DFT results

We ran one-shot HSE06 on r²SCAN+rVV10 orbitals and geometries on a slab model of the monoclinic Hf0.5Zr0.5O2 (-101) surface (P21/c, free-standing, 12 cation layers) (Hf and Zr in alternate planes, bare) (remark: not checked against measurements) and found that its surface formation energy (mean of both faces) is 1.40 J/m2 and its energy with respect to the bulk monoclinic (P21/c) phase is 255.3 meV per cation.